DFT results

Within DFT (LDA), a neutral sulfur-on-tellurium antisite (STe) in PtSTe [P-3m1, trigonal] (supercell of 24 atoms) is found to have a D(E) averaged from about 0.4 eV below to about 0.4 eV above EF of 0.392 states/eV per atom.

Within DFT-PBEsol, the (0001) surface of ReRu₃ [P6₃/mmc, hexagonal] (6.4-Å-thick slab) is found to have a D(E) averaged from about 0.2 eV below to about 0.2 eV above EF of 0.769 states/eV per atom.

BiSbSeTe₂ [C2/m, monoclinic] was studied in MACE-MPA-0+D3(BJ) (machine-learned potential), where its average volume per atom equals 31.1 Å^3/atom.

Within PET-OMat-S (machine-learned potential), a nanosheet of LiC₁₂ [P6/mmm, hexagonal] (thickness 1 layer) (remark: doubtful: it includes the strain energy of another functional's geometry) is found to have an enthalpy of formation of -0.14 eV per atom.

Within DFT-r2SCAN, a selenium substitutional on antimony (SeSb) in Ga₄Sb₃P [P-43m, cubic] (Se doping level: 8.33%) is found to have a D(E) averaged from about 0.4 eV below to about 0.4 eV above EF of 0.169 states/eV per atom.

SrZrO₂ [R3m, rhombohedral] was studied in DFT-r2SCAN, where its lowest optical phonon frequency at Γ (imaginary shown as negative) equals 93.95 cm^-1.

Within SevenNet-0 (machine-learned potential), diiron silicide (Fe₂Si) [P-3m1, trigonal] is found to have an average volume per atom of 10.8 Å^3/atom.

The (100) surface of HfSnO₄ [Cmmm, orthorhombic] (6.8-Å-thick slab) was studied in DFT-r2SCAN, where its calculated Eg^dir equals 2.392 eV.

Within r²SCAN+rVV10, the (11-20) surface of ZrTi₂ [P-6m2, hexagonal] (11.7-Å-thick slab) is found to have a workfunction of 4.42 eV.

TaVN₂ [Imm2, orthorhombic] was studied in DFT-PBE, where its a equals 2.874 Å, its unit-cell edge length b equals 5.550 Å, its unit-cell edge length c equals 4.939 Å, its density equals 10.95 g/cm^3, its average nearest-neighbour interatomic distance equals 2.140 Å and its shortest interatomic contact equals 2.140 Å.

The (11-20) surface of Ta₂AsP [P-6m2, hexagonal] (5.0-Å-thick slab) was studied in AM05 (remark: doubtful: it includes the strain energy of another functional's geometry), where its surface formation energy equals 2.32 J m⁻².

A neutral molybdenum-site vacancy (VMo) in Nb₃MoN₄ [Pmm2, orthorhombic] (32-atom supercell, referenced to the pure elements) was studied in SCAN (remark: doubtful: it includes the strain energy of another functional's geometry), where its formation energy equals 0.85 eV.

A (10-10) thin film of ScAgGe (~8 Å thick, indexed on the ordered crystal's axes) was studied in DFT-PBEsol, where its D(E) averaged from about 0.2 eV below to about 0.2 eV above EF equals 0.532 states/eV per atom.

Within PET-OMat-S (machine-learned potential), the (10-10) surface of VMoN₂ [P6₃/mmc, hexagonal] (12.1-Å-thick slab) is found to have a surface formation energy of 2.28 J m⁻².

Within DFT-PBEsol, TaNbV₂O₁₀ [P1, triclinic] is found to have a density of 4.921 g/cm^3, an average nearest-neighbour interatomic distance of 1.773 Å, an a of 5.422 Å, a unit-cell edge length b of 5.423 Å, a unit-cell edge length c of 6.434 Å and an average distance from Nb to its 6 nearest neighbors of 1.987 Å.

Within DFT-PBE, an indium substitutional on silicon (InSi) (next to 1 Nb, 5 Si, 1 Ta and 3 Ti) in TaNbTiSi₆ [P2, monoclinic] (sublattice concentration 1/24) is found to have a ΔE_sub of 1.85 eV.